DFT results

Crystal; Symmetry; Case; Theory; Remark; Surface energy [J/m2]
tetragonal Ag2Cu3; P4/mmm, #123; (110) face, slab thickness = 7.9 Å; r²SCAN+SOC; doubtful: it includes the strain energy of another functional's geometry; 1.31